The ligand transfer O* + SF4 → O-SF3* + F*, which hands F to a top Si atom (originally bonded to 4 O) on amorphous SiO2 with a free OH coverage of 1.4 per nm² (1.45 nm² cell) was studied in ωB97M-V//r2SCAN+rVV10 (remark: not checked against measurements; one patch of a glass that a learned potential made; the site is in a strained three-membered ring; the surface is metastable, as it has a lower form), where its saddle-point energy relative to the separated reactants equals 0.08 eV.
The etch step (*Si)(*SiH)2Si• + Br2(g) → (*Si)(*SiH)2SiBr + Br(g) (the dangling bond taking Br from Br2) on slab of Si(110) whose top-layer atoms are each capped with one H (1.25 nm² cell) was studied in HSE06-D3(BJ)//r2SCAN+rVV10 with a CCSD(T) cluster correction (remark: this method missed its lab check on barriers; no saddle was found; semilocal DFT tends to lower or remove radicals' barriers), where its maximum energy increase from any state to any later state along the reaction path, counting desorption equals 0.27 eV.
thermal ALD of TiAl on Al-terminated γ-TiAl(110) from TiI4, then AlH(CH3)2 (doses: 10 Pa for 2 s then 100 Pa for 10 s, with 5 s purges) was studied in a mean-field microkinetic model on RPBE//rev-vdW-DF2 (worse than guessing on published processes) (remark: this model missed its lab check; some by-products' volatility is assumed; saturation is unsure, as dense layers rebuild the surface; the cycles deposit an excess of the co-reactant's metal, with solid C favoured; the co-reactant alone keeps depositing its own metal), where its net GPC (Ti, 400 °C) equals 0.00 atoms/nm².
Within HSE06 hybrid DFT, Co on Ga's site in zinc-blende GaAs (space group F-43m) (charge -1, spin 3/2, about Td symmetry, nucleus: As with 1 Co at 2.42 Å and 3 Ga at 2.43 Å, 2.42 Å from the atom with the most spin, mean of 4 alike) (remark: the isotropic part lacks core polarization; in a test radical the isotropic part was over 25% off the all-electron value) is found to have an arsenic-75 hyperfine tensor eigenvalue with the smallest absolute value of 40.4 MHz, a ⁷⁵As principal hyperfine coupling constant of intermediate magnitude of 40.4 MHz and a principal HFCC A(⁷⁵As), greatest in magnitude of 45.8 MHz.
C_Si-V_Si in 4H-silicon carbide (on the hexagonal site of Si and the quasi-cubic site of Si, net spin 2 μB at charge 0 and 3 μB at charge -1, in a metastable form at charge 0) was studied in r2SCAN meta-GGA (remark: may be a broken-symmetry spin state; the spin is unsure; such energies were too low in their lab check), where its vertical transition energy for radiative electron capture, initial charge state 0 equals 1.48 eV, its vertical photoionization energy for electron emission from charge state -1 equals 1.92 eV, its vertical PL energy, valence band hole captured by the defect at q = -1 equals 0.69 eV and its E_abs for hole photoemission to the valence band from q = 0 (vertical) equals 1.12 eV.
Within HISS, a germanium monovacancy near the interface of GeO2 with the (001) face of germanium (3.5 Å into the Ge from interface 1, at a site bonded to 4 Ge) (remark: one site in one model; shallow levels aren't counted; a nearby site is lower; a lower state of another sort isn't counted) is found to have a thermodynamically stable charge state with the Fermi level at the Ge valence band maximum of -1 e and an equilibrium charge state at E_F = E_C in Ge of -2 e.
A P_S center in zinc-blende ZnS (space group F-43m) (net spin 0 μB at charge +3 and 1 μB at charge +2) was studied in HSE06 hybrid DFT (remark: it has rearranged away from the named sites; one charge is never the lowest (negative U); one vibration describes it poorly; such values missed their lab check), where its effective phonon frequency ħΩ for charge state +3 in the +3/+2 configuration coordinate diagram equals 32 meV, its Huang–Rhys factor on the q = +2 potential energy surface, starting from the q = +3 structure equals 100, its effective phonon frequency ħΩ for charge state +2 in the +3/+2 configuration coordinate diagram equals 22 meV and its emission FWHM at 0 K for electron capture in charge state +3 equals 0.33 eV.
Within HSE06-D3(BJ)//r2SCAN+rVV10, the reaction La* + 3 HCl(g) + TMEDA(g) → La vacancy holding 3 H + LaCl3(TMEDA)(g) (TMEDA = tetramethylethylenediamine) at a top La atom (originally bonded to 6 O) on clean (0001)-oriented surface of La2O3 in the hexagonal phase (1.20 nm² cell) (remark: not checked against measurements) is found to have a net reaction energy per atom removed of -3.19 eV.
A Zn atom (bonded to 4 O; 2.58 Å from the defect) at interstitial H (charge +1; as a hydroxyl; nearest metals Zn at 2.4 Å, Zn at 2.4 Å, Zn at 2.5 Å, Zn at 2.6 Å and Zn at 2.8 Å) in amorphous gallium-zinc oxide (1:5 Ga:Zn) was studied in r2SCAN meta-GGA (remark: not checked against measurements; a learned potential made the glass; includes a lasting rearrangement of the glass; without the cell's charged background, about 0.2 eV higher per unit of positive charge; with the core hole its sign may differ), where its ΔE_B(Zn 1s, initial state) with respect to the pristine-film Zn average equals -0.01 eV and its initial-state Zn 1s core-level shift (CLS) from the same atom's binding energy in the pristine structure equals 0.26 eV.
Within HSE06 hybrid DFT, La_Hf-P_Si in hafnium silicate (space group I4_1/amd) (charge -1, spin 1/2, about C1 symmetry, nucleus: La with 8 O at 2.31 to 2.49 Å, part of the defect, 3.84 Å from the atom with the most spin) (remark: this charge is never the stable one; the isotropic part lacks core polarization) is found to have a lanthanum-139 principal hyperfine constant closest to zero of 2.99 MHz, an intermediate-magnitude principal value of the HFC tensor A(¹³⁹La) of 3.02 MHz and a largest-magnitude principal value of the HFC tensor A(¹³⁹La) of 4.20 MHz.
The reaction B-O + HBr → B-Br + H-O of one molecule with one B-O bond in borophosphosilicate glass with three B and two P to 14 Si (modelled as Si28B6P4O75) (at one 1.37 Å bond picked for a low transition state, with the attacked B bonded to 3 O, and the leaving O to 1 B and 1 Si at an angle of 118° to the bond) was studied in rev-vdW-DF2 on r2SCAN+rVV10 geometries (remark: barely checked against measurements; the glass is a bond-switching model; probably about 0.2 eV too low, to judge by coupled cluster on molecules; the attacked bond doesn't fully break), where its transition state energy E_TS (referenced to the free gas and pristine glass) equals 0.70 eV and its activation energy relative to the molecule's lowest-energy state next to the bond equals 1.09 eV.
Within LAK on r2SCAN geometries, an O atom (bonded to 1 Ga and 3 Zn; 2.76 Å from the defect) at an O vacancy with one H 3.9 Å away (charge -1; as H on metal; the missing O was bonded to 1 Ga and 3 Zn; the metals nearest to the vacant site are Zn at 1.5 Å, Zn at 1.6 Å, Zn at 1.8 Å, Zn at 2.0 Å and Zn at 3.3 Å) in amorphous gallium-zinc oxide (1:2 Ga:Zn) (remark: such values missed their lab check; a learned potential made the glass; metals trap two of the electrons, and in HSE06 such forms are almost never as stable as charge +1) is found to have a ¹⁷O quadrupole coupling constant (C_Q) of -1.77 MHz.